First-principles data

[DFT-r2SCAN] CeMgN2 (Pnma): bandgap (r2SCAN, SOC not included) = 1.03 eV
[DFT-r2SCAN] tetragonal NaAgPbF6 (sodium silver lead fluoride) (P42nm): bandgap (r2SCAN, SOC not included) = 0.80 eV
[DFT-r2SCAN] tetragonal Ca2AlTaO6 (calcium aluminum tantalum oxide) (I4/m): bandgap (r2SCAN, SOC not included) = 4.53 eV
[DFT-r2SCAN] monoclinic YGeF7 (P21): bandgap (r2SCAN, SOC not included) = 7.12 eV